ordered In0.875Al0.125Sb in Amm2, -3% uniaxial strain along [010], other dimensions held by HSE06 → average distance from each atom to its closest neighbor 2.749 Å, smallest first-neighbour distance of indium 2.781 Å, longest In bond length in the first coordination shell 2.842 Å